According to r2SCAN meta-GGA, trigonal titanium vanadium aluminum nitride (Ti3VAl2N2) (P-3m1) (P-3m1 order with 0% unlike pairs) has a calculated E_gap of 0.00 eV.

According to HSE06 hybrid DFT, orthorhombic yttrium copper oxide (YCuO3) (Pbcm) has a calculated E_gap of 2.46 eV.

According to HSE06 hybrid DFT, PdFeO2 (R-3m) (on the lattice of PdCoO2) has a calculated E_gap of 0.00 eV.

At the PBE0 level, tetragonal Sr4PBiO (I4mm) shows a calculated E_gap of 2.39 eV.

At the MS-B86bl level, SrSnZr2O6 (R3) (at 4 GPa) shows a calculated E_gap of 2.81 eV.

According to GW (G0W0 from PBE), trigonal cadmium zinc telluride (CdZn2Te3) (P3m1) has a calculated E_gap of 1.67 eV.

At the HSE06 hybrid DFT level, monoclinic copper cobalt tin sulfide (Cu4CoSn2S7) (C2) (remark: not the ground state) shows a calculated E_gap of 1.14 eV.

At the HSE06 hybrid DFT level, tetragonal tin niobium lead oxide (Sn2NbPbO6) (P4mm) (on the lattice of Sn2TiPbO6) shows a calculated E_gap of 0.00 eV.